DFT results

Calculations on an O atom (bonded to 3 In and 1 Zn; 2.97 Å from the defect) at interstitial H (charge +1; as a hydroxyl; nearest metals Zn at 2.4 Å, Zn at 2.4 Å, In at 2.5 Å, In at 2.6 Å and Ga at 2.7 Å) in amorphous In-Ga-Zn oxide (In:Ga:Zn = 2:1:2) with r2SCAN (remark: such values missed their lab check; a learned potential made the glass; the sign means little, as η is near 1) yield a ¹⁷O quadrupole coupling C_Q (eQV_zz/h) of -1.52 MHz and a η$_Q$ of 0.92. With HSE06 on r2SCAN geometries, we obtain for an O atom (bonded to 2 Ga and 1 Zn; 2.83 Å from the defect) at interstitial H (charge -1; as H on metal; nearest metals Ga at 1.7 Å, Ga at 1.8 Å, Zn at 2.7 Å, Zn at 3.0 Å and Ga at 3.1 Å) in amorphous Ga-Zn oxide (Ga:Zn = 2:1) (remark: such values missed their lab check; a learned potential made the glass; usually not the lowest form at this charge) a ¹⁷O quadrupole coupling C_Q (eQV_zz/h) of 5.61 MHz.